Formula & Symmetry & Functional & Zr 4d-band center vs. EF (occupied states) [eV] & Co 3d-band center vs. EF (occupied states) [eV] \\
\hline
B2 ZrCo & Pm-3m & r2SCAN & -2.42 & -2.47 \\